{"formula": "KTlI2", "sg": "R-3m", "xc": "N12", "mean atomic volume [Å³ per atom]": 44.6}
{"formula": "cadmium chromium fluoride (CdCrF6)", "sg": "R-3, no. 148", "case": "on the lattice of CdMoF6", "xc": "DFT-HSE06", "calculated energy band gap [eV]": 3.23}
{"formula": "YRu4Si6", "sg": "I-42m", "case": "-3% uniaxial strain along [110]", "xc": "DFT-r2SCAN", "calculated energy band gap [eV]": 0.00}
{"formula": "ordered Cu2SnSe0.5S0.5Te2", "sg": "Cm, no. 8", "xc": "MS-B86bl", "remark": "doubtful: it includes the strain energy of another functional's geometry", "E_f [eV/atom]": -0.14}